Computed values

pristine Cu(111) against a methylated amorphous SiO2 model of SiOCH bearing 2.8 Si-CH3 and 1.4 OH groups per nm², initial uptake of RuO4 after the inhibitor (dimethylamino)trimethylsilane (100 Pa; a full layer wherever it stays), p_precursor = 10 Pa by transition-state theory on rev-vdW-DF2//r2SCAN+rVV10 (no better than guessing on published processes) (remark: this method missed its lab check on sticking probabilities; first steps on ideal surfaces, not a film's selectivity; one patch of a glass that a learned potential made; the slab may have a lower form; this approach missed its lab check on selectivity; uptake on Cu(111) may be too high; uptake on SiOCH is rough) → log10 of the uptake rate on Cu(111) over that on SiOCH (150 °C) 13.4